Computed values

RPBE//rev-vdW-DF2 run on SiH₃OC(CH₃)(CHC(CH₃)(O))* → acac* + SiH₃* on Rh(111), acac: acetylacetonate (remark: a lower, chelated state may have been missed; the barrier may be far too high, as the path may not begin at the reactant's lowest pose; it probably has a faster way to split; no saddle was found on the path; a reactant or product has no intact minimum; further bonds break past the saddle; the reactant is unbound in this method, so this means little; the top lies below the separated reactants or products) finished: proposed-path barrier height above the adsorbed initial state = -0.13 eV
scalar-relativistic PBE0 run on an isolated pair of neutral Ga and Ta atoms, lowest electronic state found, relative to the separate atoms (remark: not checked against measurements; lacks spin-orbit coupling, which matters here) finished: interaction energy at a separation of 1.6 Å = 11.55 eV, interaction energy at a separation of 1.8 Å = 4.180 eV, interaction energy at a separation of 2 Å = 0.701 eV, interaction energy at a separation of 2.2 Å = -1.034 eV, interaction energy at a separation of 2.4 Å = -1.813 eV
r2SCAN meta-GGA run on In-Ga-Zn oxide (amorphous, 3:2:1 metal atomic ratio), Ga atom (bonded to 4 O; 3.51 Å from the defect) at interstitial H (charge -1; as H on metal; nearest metals In at 1.7 Å, In at 2.0 Å, Ga at 2.6 Å, Ga at 2.7 Å and Ga at 3.5 Å) (remark: not checked against measurements; a learned potential made the glass; usually not the lowest form at this charge; without the cell's charged background, about 0.2 eV higher per unit of positive charge; with the core hole its sign may differ) finished: initial-state gallium 1s core-electron binding energy minus its mean value in the film without defects = 0.23 eV, change in the atom's initial-state Ga 1s binding energy on introducing the defect = 0.07 eV
HSE06 on r²SCAN geometries run on amorphous-phase InGaZnO₄, In atom (bonded to 5 O; 3.41 Å from the defect) at interstitial H (charge -1; as a hydroxyl; nearest metals Ga at 2.5 Å, In at 2.6 Å, Zn at 2.8 Å, Zn at 2.9 Å and In at 3.1 Å) (remark: such values missed their lab check, which had only other elements; a learned potential made the glass; it may ionize in a larger cell; metals trap two of the electrons, and in HSE06 such forms are almost never as stable as charge +1; the sign means little, as η is near 1) finished: ¹¹⁵In quadrupolar coupling constant C_Q = -175 MHz
ωB97X-D3(BJ) run on gaseous W(O)H2, name: dihydridooxotungsten finished: vibrational zero-point energy = 0.404 eV
DFT (PBEsol) run on rutile TiO₂ supercell (16 formula units) containing 1 oxygen vacancy and 2 Al substituting for Ti, (101) film with 50% of its lattice mismatch to IrO₂ taken up as strain, most stable arrangement identified, space group P1, axes as in ideal rutile (remark: the same calculation in r2SCAN+rVV10 missed its lab check; the rutile cell can't hold a distortion that may lower it; functionals give different space groups; for one orientation of the dopants; the cell is polar, so this may be a frozen ferroelectric's response; r2SCAN+rVV10 missed a lab check of how strain shifts anatase's soft mode; undoped rutile TiO2 comes out much too soft) finished: soft phonon frequency for polarization along a = 74 1/cm, frequency of the b-polarised soft phonon = 74 1/cm, soft-mode wavenumber along c = 58 1/cm, soft-mode fraction of the ionic dielectric constant along a = 0.41, Δε_soft/ε_ion along b = 0.36, fraction of the c-axis ionic permittivity due to the soft mode = 0.69
r2SCAN meta-GGA run on MoP [P-6m2], free-standing 1.11 nm thick (0001) film, 7 atomic layers, both faces Mo-terminated, with 5.5 N atoms/nm² adsorbed in an ordered layer on the top face (remark: this method missed its lab check on elements' work functions) finished: average work function of the top and bottom surfaces = 4.48 eV
r2SCAN meta-GGA run on wurtzite zinc oxide [#186], Li_Zn-F_O associate, net charge 0 e (remark: such values missed their lab check, which had only other elements) finished: initial-state Zn 2p BE shift vs. the perfect crystal (avg. of 3 atoms, 2.7 Å from defect center) = 0.50 eV, initial-state Zn 2p BE shift vs. the perfect crystal (avg. of 2 atoms, 3.3 Å from defect center) = -0.15 eV, initial-state Zn 2p BE shift vs. the perfect crystal (avg. of 2 atoms, 3.8 Å from defect center) = -0.19 eV, initial-state Zn 2p BE shift vs. the perfect crystal (avg. of 2 atoms, 4.0 Å from defect center) = -0.18 eV
transition-state theory on r²SCAN+rVV10 run on bare W(110), C6H6 adsorbed, 1.13 nm² cell, gas at 10 Pa finished: log10(equilibrium coverage) of the molecularly adsorbed species at 250 °C, as a fraction of sites and with reactions neglected = 0.0
HSE06 on r²SCAN geometries run on In-Ga-Zn oxide (amorphous, 3:1:2 metal atomic ratio), In atom (bonded to 5 O; 2.65 Å from the defect) at an O vacancy (charge +2; the missing O was bonded to 3 In and 1 Zn; nearest metals Zn at 1.9 Å, In at 1.9 Å, In at 2.6 Å, In at 2.9 Å and In at 3.0 Å) (remark: such values missed their lab check, which had only other elements; a learned potential made the glass) finished: ¹¹⁵In quadrupolar coupling constant C_Q = 391 MHz
HSE06 hybrid DFT run on beta-gallium oxide, Li_Ga, Ga tetrahedral site, q = -2 finished: minimum principal value of the onsite force-constant tensor Φ_ii of the lithium atom = 4.8 eV/Å², intermediate principal value of the onsite force-constant tensor Φ_ii of the lithium atom = 5.7 eV/Å², on-site spring constant k_max of lithium in the direction of greatest stiffness = 7.7 eV/Å²
DFT (PBEsol) run on niobium ruthenium boride (Nb₃Ru₅B₂) [#127], r2SCAN-optimized geometry finished: areal ballistic conductance for transport normal to the (001) plane = 0.397 ×10¹⁵ S/m², areal ballistic conductance for transport normal to the (100) plane = 0.110 ×10¹⁵ S/m², areal ballistic conductance for transport normal to the (110) plane = 0.109 ×10¹⁵ S/m², areal ballistic conductance for transport normal to the (101) plane = 0.384 ×10¹⁵ S/m², areal ballistic conductance for transport normal to the (111) plane = 0.371 ×10¹⁵ S/m²
r²SCAN on HSE06 geometries run on corundum (alumina), V_Al, charge 0, spin 3/2, about C3 symmetry, nucleus: Al with 6 O at 1.76 to 2.08 Å, 1.94 Å from the atom with the most spin, mean of 3 alike (remark: the ground state is unsure; the isotropic part lacks core polarization) finished: ²⁷Al Fermi contact coupling A_iso = -5.66 MHz, axial part b of the aluminum-27 hyperfine interaction (A∥ = A_iso + 2b) = 0.35 MHz
r2SCAN meta-GGA run on c-indium oxide, Hᵢ-Si_In associate, charge +2, C1 symmetry, local vibrational mode: the 2nd highest of 7, a bend or wag of H across its bond to O finished: harmonic isotopic shift on replacing ¹⁶O with ¹⁸O at a site 0.98 Å from the defect's H = -2.0 1/cm
r2SCAN meta-GGA run on TiAlN2 [I41/amd], Ru migration by the vacancy mechanism, an ordered alloy, on N's site, paired with a vacancy of N finished: Bader atomic charge of ruthenium in the transition-state configuration = -2.01 e, transition-state ruthenium magnetic moment = 0.01 μ_B, defect relaxation volume in the saddle-point configuration = 21.8 Å3, nearest ruthenium-nitrogen distance at the transition state = 2.01 Å, nearest ruthenium-titanium distance at the transition state = 2.16 Å, nearest ruthenium-aluminum distance at the transition state = 2.20 Å
r²SCAN+rVV10//rev-vdW-DF2 run on Si3H8 adsorbed on Si-terminated C54-TiSi2(111) precovered with 8.8 Si per nm², 1.36 nm² cell (remark: the same calculation in rev-vdW-DF2 missed its lab check on clean surfaces) finished: ΔE_ads (negative for stable adsorption) = -0.47 eV
r²SCAN+rVV10 run on an antiparallel bilayer of SnS2 on ZrS2 in AbC CbA stacking, sites lettered from the bottom, anions in capitals, strained to a common lattice (remark: not checked against measurements) finished: energy measured from that of the AbC AcB stacking sequence = 73.43 meV per unit cell, d_int (distance between the layers' facing atomic planes) = 3.645 Å, electrostatic potential jump from the vacuum below to the vacuum above = 85.2 mV
rev-vdW-DF2//r²SCAN+rVV10 run on MgCl2(10-14), reaction Mg(THF)* + THF(g) → Mg(THF)2* at a top Mg atom (originally bonded to 5 Cl), 1.56 nm² cell (remark: not checked against measurements; a state may be metastable) finished: ΔE_uptake of the ligand = -0.35 eV
PBEsol on HSE06 geometries run on 4H-silicon carbide [#186], V_Si-C_Si associate, 4H polytype, charge -1, spin 3/2, on the hexagonal site of Si and the quasi-cubic site of Si, about Cs symmetry, nucleus: C with 1 C at 1.69 Å and 3 Si at 1.93 to 1.94 Å, 2.73 Å from the atom with the most spin finished: isotropic ¹³C hyperfine coupling constant = 13.2 MHz, anisotropic ¹³C HFC A_aniso (A∥ = A_iso + 2A_aniso) = -0.93 MHz, net spin within the atom's Voronoi cell = 0.074 electrons
DFT-LDA run on t-Hf₀.₅Zr₀.₅O₂ (space group P42/nmc) with 12.5% Nb on the cation sublattice and 3.12% compensating cation vacancies per cation site, relaxed lattice parameters and positions (zero stress), one Zr₁₄Hf₁₃Nb₄O₆₄ SQS, no configurational averaging (remark: the same calculation in r2SCAN+rVV10 missed its lab check; the tetragonal cell is distorted, and is tetragonal only on average; linear only in small fields) finished: mean static relative permittivity at constant strain = 45.7, lowest eigenvalue of the clamped static dielectric tensor = 22.6, intermediate principal value of the clamped static dielectric tensor = 49.8, largest principal static ε_r at constant strain = 64.7
a collision-limit estimate on r²SCAN-D4//PBE0-D3(BJ) run on gas-phase reaction Al(vinyl)Cl2 → AlCl2 + vinyl (remark: not checked against measurements) finished: upper-limit estimate of log10(k_∞ / s⁻¹) at T = 200 °C = -20.1, upper-limit estimate of log10(k_∞ / s⁻¹) at T = 300 °C = -13.3, upper-limit estimate of log10(k_∞ / s⁻¹) at T = 400 °C = -8.6
PBEsol on rescaled r²SCAN geometries run on Ru [P63/mmc], free-standing 2.35 nm thick (10-10) film, 20 atomic layers, both faces Ru-terminated and cut 0.78 Å above the next layer, 300 K, current along [0001] (remark: not checked against measurements; functionals differ widely on its moments) finished: conductance per unit width in the ballistic limit = 33.7 G₀/nm, ballistic electrical conductance divided by cross-section area = 1.12 ×10¹⁵ S/m², ballistic conductance per area normalized to the bulk value = 0.662, σ/σ_bulk in the constant relaxation time approximation with τ = τ_bulk = 0.442, relative contribution of the higher-conductance spin channel to the ballistic conductance = 50 %
LAK + Boltzmann transport with a constant relaxation time run on LiIrIn₂ intermetallic [#225], r2SCAN-optimized geometry (remark: the same calculation in r2SCAN missed its lab check on Hall coefficients for a constant mean free path) finished: initial slope dρ_H/dB of the ordinary Hall resistivity at 295 K (negative if electron-like) = 1.31 ×10⁻¹⁰ m³/C
ωB97M-V//r²SCAN+rVV10 run on Sn(NMe2)4 adsorbed on bare Si0.5Ge0.5(100), with buckled dimers (p(2×2)), coverage 0.82 × 10¹⁴ cm⁻², molecular state (remark: the same calculation in r2SCAN+rVV10 missed its lab check; one random arrangement of the alloy; at best metastable, as a reacted form is lower in r2SCAN+rVV10) finished: binding energy to the surface (negative if bound) = -1.95 eV